Formula  System  Method  Remark  Result
atomic O adsorbed on bare α-Al2O3(1-102)  coverage 0.82 per nm²  r²SCAN+rVV10  -  d_min(O_ads-Al_surf) 1.77 Å; shortest interfacial O–O bond (adsorbate–surface) 1.51 Å
acac adsorbed on Al-terminated θ-CuAl2(001) precovered with 10.9 O per nm²  1.46 nm² cell, acac: acetylacetonate  rev-vdW-DF2  the surface itself rearranges; the layer has a lower arrangement that the search missed; may include a further rebuilding of the surface  d_min(O–Al), adsorbate O to surface Al 1.79 Å; d_max(C-C) within the adsorbate 1.50 Å; longest C-O bond length in the adsorbate 1.30 Å
adsorbed H2O2 on clean AlN(10-10)  molecularly adsorbed at 1.08 per nm²  r²SCAN+rVV10  at best metastable, as a reacted form is lower in r2SCAN+rVV10  d_min(O_ads-Al_surf) 1.91 Å; closest H···N hydrogen-bonding contact, adsorbate O-H as donor 1.51 Å; largest change in d(O–H) from the free to the adsorbed molecule 0.119 Å; largest change in oxygen-oxygen bond length on adsorption 0.024 Å
O2 adsorbed on Al-terminated γ-TiAl(110)  -  rev-vdW-DF2  a stray imaginary mode, so a lower structure may lie near; some starts fell apart, so it may be short-lived  d_min(O–Al), adsorbate O to surface Al 1.81 Å; O–O bond length in the adsorbate 1.47 Å
EtCOOH adsorbed on bare NiAl(110)  coverage 1.08 per nm², intact  r²SCAN+rVV10  -  d_min(O_ads-Al_surf) 1.92 Å; largest change in d(C–O) from the free to the adsorbed molecule -0.054 Å; largest change in d(O–H) from the free to the adsorbed molecule 0.041 Å
CH3O* on Al-terminated RuAl(100)  -  rev-vdW-DF2  -  d_min(O–Al), adsorbate O to surface Al 1.97 Å; longest C-H bond length in the adsorbate 1.11 Å; r(C–O) within the adsorbate 1.43 Å
H2O adsorbed on the Al/Rh termination of RhAl(110)  -  rev-vdW-DF2  -  d_min(O–Al), adsorbate O to surface Al 2.08 Å; r(O–H) within the adsorbate 0.98 Å